Computed values

The (0001) surface of 4H-Ge [P63/mmc] (13.4 Å film, hydrogen-capped) was studied in PET-OMat-S (machine-learned potential), where its surface energy relative to the bulk and H2 molecules equals 0.220 J/m².